Simulation summary

When a zero-bias MIM junction of FE ZrO2(111) (Pca2_1) with Ru(0001) on both sides (6 cation planes thick, hcp Ru strained to fit the film, abrupt single-domain model, polarization counted from cubic fluorite, with 1 O removed for each outermost cation at its top interface, polarized away from the top interface) is calculated with TASK on r2SCAN+rVV10 geometries (remark: not checked against measurements), the out-of-plane electric field in the film (negative when opposite to the polarization) is 3.1 MV/cm.

We ran RPBE on r2SCAN+rVV10 geometries on t-PbZr0.5Ti0.5O3(001) (space group P4mm) between Ni-terminated NiAl(001) electrodes in short circuit (17 cation planes thick, ending in (Zr,Ti)O2, ordered alloy, CsCl-type NiAl strained to fit the film, abrupt single-domain model) (remark: not checked against measurements; carriers spilled into the film in r2SCAN+rVV10, so barriers and fields reflect a pinned band edge, not the interface) and found that its out-of-plane electric field in the film (negative when opposite to the polarization) is -3.8 MV/cm.

When FE ZrO2(001) (Pca2_1) between Si-terminated CoSi2(001) plates with no voltage across them (idealized single-domain stack with sharp interfaces, film of 8 cation planes, its in-plane lattice imposed on CoSi2 (CaF2 prototype), polarization taken as the change from cubic fluorite) is calculated with PBEsol in Quantum ESPRESSO on r2SCAN+rVV10 geometries (remark: not checked against measurements), the out-of-plane electric field in the film (negative when opposite to the polarization) is 0.5 MV/cm.

We ran LDA on r2SCAN+rVV10 geometries on a zero-bias MIM junction of FE HfO2(001) (Pca2_1) with Cr(110) on both sides (single-domain ferroelectric 8 cation planes thick, misfit taken up by straining bcc Cr, abrupt interfaces, taking P = 0 for cubic fluorite) (remark: not checked against measurements; the electrode is strained by up to 5.4%; sensitive to spin) and found that its out-of-plane electric field in the film (negative when opposite to the polarization) is 0.9 MV/cm.

We ran RPBE on r2SCAN+rVV10 geometries on a shorted capacitor of tetragonal (P42/nmc) ZrO2 (100) between O-ended RuO2(100) electrodes (8 cation planes thick, clamped to the polar phase's lattice, pseudocubic indices, fourfold axis in the plane along the polar phase's long axis, rutile RuO2 strained to fit the film, single domain) (remark: not checked against measurements; an electrode reconstructed; an interface reacted; sensitive to spin) and found that its magnitude of E⊥ in the film is 0.1 MV/cm.

We ran LDA on r2SCAN+rVV10 geometries on a shorted capacitor of monoclinic (P21/c) Hf0.5Zr0.5O2 (001) between Ni(001) electrodes (8 cation planes thick, ordered alloy, clamped to the polar phase's lattice, twofold axis a along the polar phase's long axis, fcc Ni strained to fit the film, abrupt single-domain model) (remark: not checked against measurements) and found that its magnitude of E⊥ in the film is 0.0 MV/cm.

When a zero-bias MIM junction of FE HfO2(001) (Pca2_1) with Rh(111) on both sides (8 cation layers thick, fcc Rh strained to match the film, abrupt interfaces, single domain, polarization referenced to cubic fluorite) is calculated with RPBE on r2SCAN+rVV10 geometries (remark: not checked against measurements; the electrode is strained by up to 5.8%), the out-of-plane electric field in the film (negative when opposite to the polarization) is 3.9 MV/cm.

We ran PBEsol on r2SCAN+rVV10 geometries on a polar Pca2_1 Hf0.5Zr0.5O2(001) slab between the N faces of two TiN(111) electrodes shorted together (8 cation planes thick, ordered alloy, rock-salt TiN strained to fit the film, abrupt single-domain model, polarization counted from cubic fluorite, with 1 O removed for each outermost cation at its top interface, polarized away from the top interface) (remark: not checked against measurements) and found that its out-of-plane electric field in the film (negative when opposite to the polarization) is 11.3 MV/cm.

We ran LDA on r2SCAN+rVV10 geometries on a shorted capacitor of polar (Pca21) Hf0.5Zr0.5O2 (001) between Ti(0001) electrodes (8 cation planes thick, ordered alloy, hcp Ti strained to fit the film, abrupt single-domain model, polarization counted from cubic fluorite) (remark: not checked against measurements; the film became distorted at an interface) and found that its out-of-plane electric field in the film (negative when opposite to the polarization) is -2.6 MV/cm.

When a zero-bias MIM junction of FE HfO2(111) (Pca2_1) with Ru(0001) on both sides (abrupt-interface single-domain slab with 10 cation planes, film lattice imposed in plane on hcp Ru, zero of polarization at cubic fluorite) is calculated with LDA on r2SCAN+rVV10 geometries (remark: not checked against measurements), the out-of-plane electric field in the film (negative when opposite to the polarization) is 0.9 MV/cm.

When a shorted capacitor of tetragonal (P4mm) PbZr0.5Ti0.5O3 (001) between Cr(001) electrodes (16 cation planes thick, ending in (Zr,Ti)O2 below and PbO above, ordered alloy, bcc Cr strained to fit the film, abrupt single-domain model, polarized away from the top interface) is calculated with RPBE on r2SCAN+rVV10 geometries (remark: not checked against measurements; sensitive to spin; carriers spilled into the film in r2SCAN+rVV10, so barriers and fields reflect a pinned band edge, not the interface), the out-of-plane electric field in the film (negative when opposite to the polarization) is -0.7 MV/cm.

We ran LDA on r2SCAN+rVV10 geometries on a shorted capacitor of tetragonal (P4mm) KNbO3 (001) between Pt(001) electrodes (16 cation planes thick, ending in NbO2 below and KO above, fcc Pt strained to fit the film, abrupt single-domain model, polarized toward the top interface, reached by spontaneous reversal from the opposite polarity) (remark: not checked against measurements; a band edge is near the Fermi level in r2SCAN+rVV10, so carriers may spill into the film) and found that its out-of-plane electric field in the film (negative when opposite to the polarization) is 0.0 MV/cm.

When a parallel-plate capacitor of wurtzite-type Al0.67Sc0.33N(0001) with both Mo(110) plates grounded (8 cation planes thick, ordered alloy with zigzag chains of the rarer cation, bcc Mo strained to fit the film, abrupt single-domain model, with Ru in place of the metal of the electrode's first plane at its top interface, polarized away from the top interface) is calculated with TASK on r2SCAN+rVV10 geometries (remark: not checked against measurements; an electrode reconstructed), the out-of-plane electric field in the film (negative when opposite to the polarization) is -1.6 MV/cm.

We ran r2SCAN+rVV10 on a short-circuited IrO2(100)/Hf0.5Zr0.5O2(001)/IrO2(100) capacitor with O-terminated electrodes and monoclinic P21/c Hf0.5Zr0.5O2 (8 cation planes thick, ordered alloy, clamped to the polar phase's lattice, twofold axis a along the polar phase's long axis, rutile IrO2 strained to fit the film, abrupt single-domain model) (remark: not checked against measurements) and found that its magnitude of E⊥ in the film is 1.4 MV/cm.

When a zero-bias MIM junction of FE HfO2(001) (Pca2_1) with W(110) on both sides (8 cation planes thick, bcc W strained to fit the film, abrupt single-domain model, polarization counted from cubic fluorite, with 1/2 H added for each outermost cation at its top interface, polarized away from the top interface) is calculated with LDA on r2SCAN+rVV10 geometries (remark: not checked against measurements), the out-of-plane electric field in the film (negative when opposite to the polarization) is 1.6 MV/cm.

When a polar Pca2_1 ZrO2(001) slab between the Ti faces of two TiN(111) electrodes shorted together (8 cation planes thick, rock-salt TiN strained to fit the film, abrupt single-domain model, polarization counted from cubic fluorite, with 1/2 O removed and 1/2 F added for each outermost cation at its top interface, polarized away from the top interface) is calculated with r2SCAN+rVV10 (remark: not checked against measurements; a band edge is near the Fermi level in r2SCAN+rVV10, so carriers may spill into the film), the out-of-plane electric field in the film (negative when opposite to the polarization) is -3.0 MV/cm.

We ran RPBE on r2SCAN+rVV10 geometries on a shorted capacitor of tetragonal (P4mm) KNbO3 (001) between Rh(001) electrodes (16 cation planes thick, ending in NbO2 below and KO above, fcc Rh strained to fit the film, abrupt single-domain model, polarized toward the top interface, reached by spontaneous reversal from the opposite polarity) (remark: not checked against measurements; a band edge is near the Fermi level in r2SCAN+rVV10, so carriers may spill into the film) and found that its out-of-plane electric field in the film (negative when opposite to the polarization) is -0.4 MV/cm.

We ran RPBE on r2SCAN+rVV10 geometries on a zero-bias junction of w-Al0.75Y0.25N(0001) with C-terminated TaC(111) on both sides (8 cation layers, ordered alloy whose minority cations form zigzag chains, rocksalt TaC pseudomorphic to the film, single ferroelectric domain, abrupt junctions) (remark: not checked against measurements; the electrode is strained by up to 6.2%) and found that its out-of-plane electric field in the film (negative when opposite to the polarization) is 4.7 MV/cm.

We ran r2SCAN+rVV10 on WZ Al0.86Sc0.14N(0001) between W-terminated WN(0001) plates with no voltage across them (8 cation layers thick, ordered alloy with zigzag minority-cation chains, NiAs-type WN strained to match the film, abrupt interfaces, single domain) (remark: not checked against measurements) and found that its out-of-plane electric field in the film (negative when opposite to the polarization) is 4.3 MV/cm.

We ran r2SCAN+rVV10 on a shorted capacitor of tetragonal (P4mm) PbZr0.5Ti0.5O3 (001) between O-ended IrO2(101) electrodes (11 cation planes thick, ending in (Zr,Ti)O2, ordered alloy, rutile IrO2 strained to fit the film, abrupt single-domain model) (remark: not checked against measurements; the electrode is strained by up to 5.9%; an electrode reconstructed) and found that its out-of-plane electric field in the film (negative when opposite to the polarization) is -5.4 MV/cm.

We ran r2SCAN+rVV10 on a zero-bias MIM junction of FE ZrO2(001) (Pca2_1) with W(110) on both sides (8 cation planes thick, bcc W strained to fit the film, abrupt single-domain model, polarization counted from cubic fluorite, with 1/2 O removed for each outermost cation at its top interface, polarized toward the top interface) (remark: not checked against measurements) and found that its out-of-plane electric field in the film (negative when opposite to the polarization) is -1.1 MV/cm.

We ran LDA on r2SCAN+rVV10 geometries on a parallel-plate capacitor of wurtzite-type AlN(0001) with both Pt(111) plates grounded (8 cation planes thick, fcc Pt strained to fit the film, single domain, with 1/3 F added for each outermost cation at its top interface, polarized toward the top interface) (remark: not checked against measurements; an electrode reconstructed) and found that its out-of-plane electric field in the film (negative when opposite to the polarization) is -3.1 MV/cm.

We ran LDA on r2SCAN+rVV10 geometries on a polar orthorhombic Hf0.5Zr0.5O2(111) thin film (space group Pca2_1) with iridium (111) top and bottom electrodes shorted together (6 cation planes thick, ordered alloy, fcc Ir strained to fit the film, abrupt single-domain model, polarization counted from cubic fluorite, with 1/2 O removed for each outermost cation at its top interface, polarized toward the top interface) (remark: not checked against measurements) and found that its out-of-plane electric field in the film (negative when opposite to the polarization) is -0.6 MV/cm.

When a zero-bias junction of w-Al0.67Sc0.33N(0001) with Ti-terminated TiN(111) on both sides (8 cation planes thick, ordered alloy with zigzag chains of the rarer cation, rock-salt TiN strained to fit the film, abrupt single-domain model, with Sc in place of all the outermost cations at its top interface, polarized away from the top interface) is calculated with PBEsol on r2SCAN+rVV10 geometries (remark: not checked against measurements; the electrode is strained by up to 5.6%; carriers spilled into the film in r2SCAN+rVV10, so barriers and fields reflect a pinned band edge, not the interface), the out-of-plane electric field in the film (negative when opposite to the polarization) is 12.7 MV/cm.